Calculated properties

We ran GGA-PBEsol on the (1 1 0) face of rock-salt lithium chloride in Fm3̄m, #225 (thickness t = 14.3 Å) and found that its mean distance to the nearest neighbour is 2.437 Å, its distance between the film's outermost nuclei is 12.60 Å and its shortest distance between two atoms is 2.350 Å.

When the (1 0 0) face of FeB-type titanium monosilicide in Pnma, #62 (thickness t = 13.1 Å) is calculated with GGA-PBE, the mean distance to the nearest neighbour is 2.469 Å, the distance between the film's outermost nuclei is 11.41 Å and the shortest distance between two atoms is 2.383 Å.

When a 2D sheet of rhombohedral diantimony trisulfide in R3̄m, #166 (2L) is calculated with PBE+D3(BJ), the mean distance to the nearest neighbour is 2.704 Å, the height between the outermost atoms is 15.58 Å and the mean spacing of the layers is 9.088 Å.

When the (110) surface of CoAgAl2 in P4mm (6.8 Å film) is calculated with GGA-PBEsol, the mean distance to the nearest neighbour is 2.465 Å, the distance between the film's outermost nuclei is 4.829 Å and the shortest distance between two atoms is 2.301 Å.

When the (1 0 0) face of monoclinic barium carbonate in C2/m, #12 (thickness t = 13.5 Å) is calculated with GGA-PBEsol, the mean distance to the nearest neighbour is 1.561 Å, the distance between the film's outermost nuclei is 12.00 Å and the shortest distance between two atoms is 1.264 Å.

When the (110) surface of half-Heusler LiCdAs in F-43m (4.5 Å film) is calculated with GGA-PBE, the mean distance to the nearest neighbour is 2.665 Å, the distance between the film's outermost nuclei is 2.517 Å and the shortest distance between two atoms is 2.643 Å.

We ran GGA-PBE on the (11-20) surface of PtNiSi in P3m1 (3.9 Å film) and found that its mean distance to the nearest neighbour is 2.288 Å, its distance between the film's outermost nuclei is 2.413 Å and its shortest distance between two atoms is 2.262 Å.

When the (110) surface of HfZrC2 in P4/mmm (7.0 Å film) is calculated with GGA-PBEsol, the mean distance to the nearest neighbour is 2.264 Å, the distance between the film's outermost nuclei is 4.612 Å and the shortest distance between two atoms is 2.214 Å.

We ran GGA-PBE on the (0 0 1) face of cubic manganese ditelluride in Fd3̄m, #227 (thickness t = 8.2 Å) and found that its mean distance to the nearest neighbour is 2.639 Å, its distance between the film's outermost nuclei is 5.492 Å and its shortest distance between two atoms is 2.601 Å.

When a (100) thin film of GaSn (about 11 Å thick, with silicon in place of the outermost tin) is calculated with GGA-PBE, the mean distance to the nearest neighbour is 2.722 Å, the height between the outermost atoms is 7.725 Å and the distance from a replaced site to the nearest atom of the rest of the film is 2.605 Å.

We ran GGA-PBEsol on the (11-20) surface of delta-WN in P-6m2 (8.5 Å film) and found that its mean distance to the nearest neighbour is 2.120 Å, its distance between the film's outermost nuclei is 6.966 Å and its shortest distance between two atoms is 2.082 Å.

We ran GGA-PBEsol on a 2D sheet of InGa₂Sb₃Te₉ and found that its mean distance to the nearest neighbour is 2.881 Å, its height between the outermost atoms is 7.000 Å, its lattice constant a is 7.171 Å, its mean distance from In to its 6 nearest neighbours is 2.978 Å and its mean distance from Ga to its 6 nearest neighbours is 2.865 Å.

We ran r²SCAN on the (112̄0) face of rhombohedral PbSnSe₂ in R3̄m, #166 (thickness t = 4.3 Å) and found that its mean distance to the nearest neighbour is 2.765 Å, its distance between the film's outermost nuclei is 2.123 Å and its shortest distance between two atoms is 2.737 Å.

We ran GGA-PBE on the (1 0 1) face of tetragonal LaMn₂Ge₂ in I4/mmm, #139 (thickness t = 11.4 Å) and found that its mean distance to the nearest neighbour is 2.562 Å, its distance between the film's outermost nuclei is 10.44 Å and its shortest distance between two atoms is 2.402 Å.

When the (111) surface of GdPd3 in Pm-3m (9.4 Å film) is calculated with GGA-PBEsol, the mean distance to the nearest neighbour is 2.819 Å, the distance between the film's outermost nuclei is 7.191 Å and the shortest distance between two atoms is 2.805 Å.

We ran LDA on the (0001) face of phenacite-type trigermanium tetranitride (thickness t = 4.6 Å) and found that its mean distance to the nearest neighbour is 1.787 Å, its distance between the film's outermost nuclei is 3.773 Å and its shortest distance between two atoms is 1.735 Å.

We ran GGA-PBE on a (111) film of Ni (about 10 Å thick, with Fe for the outermost Ni) and found that its mean distance to the nearest neighbour is 2.488 Å, its height between the outermost atoms is 8.204 Å and its distance from a replaced site to the nearest atom of the rest of the film is 2.495 Å.

We ran GGA-PBEsol on a (110) film of ScVSi4 (about 8 Å thick (on the ordered crystal's own axes), with Mg for the outermost Sc) (remark: doubtful: the cells may differ in a second way, such as a distortion that only some of them made, so their differences needn't come from the stated change) and found that its mean distance to the nearest neighbour is 2.426 Å, its height between the outermost atoms is 7.467 Å and its distance from a replaced site to the nearest atom of the rest of the film is 2.584 Å.

We ran GGA-PBEsol on the (1 0 0) face of orthorhombic TaVN₂ in Imm2, #44 (thickness t = 5.7 Å) and found that its mean distance to the nearest neighbour is 2.014 Å, its distance between the film's outermost nuclei is 4.193 Å and its shortest distance between two atoms is 1.956 Å.

When the (1 1 0) face of orthorhombic GeSiO₄ in C222₁, #20 (thickness t = 15.0 Å) is calculated with GGA-PBEsol, the mean distance to the nearest neighbour is 1.646 Å, the distance between the film's outermost nuclei is 13.88 Å and the shortest distance between two atoms is 1.604 Å.

We ran GGA-PBE on a (100) film of MnP (about 8 Å thick, with As for the outermost P) and found that its mean distance to the nearest neighbour is 2.345 Å, its height between the outermost atoms is 7.994 Å and its distance from a replaced site to the nearest atom of the rest of the film is 2.475 Å.

We ran GGA-PBE on the (1 0 0) face of orthorhombic TiVCo₂Si₂ in Pmn2₁, #31 (thickness t = 3.6 Å) and found that its mean distance to the nearest neighbour is 2.302 Å, its distance between the film's outermost nuclei is 2.545 Å and its shortest distance between two atoms is 2.284 Å.

When the (0 0 1) face of orthorhombic disilver selenide in P2₁2₁2₁, #19 (thickness t = 11.5 Å) is calculated with GGA-PBE, the mean distance to the nearest neighbour is 2.631 Å, the distance between the film's outermost nuclei is 10.88 Å and the shortest distance between two atoms is 2.535 Å.

We ran r2SCAN+D3(BJ) on a sheet of Ti2Te2P in R-3m (2 layers) and found that its mean distance to the nearest neighbour is 2.592 Å, its height between the outermost atoms is 15.93 Å and its mean spacing of the layers is 9.652 Å.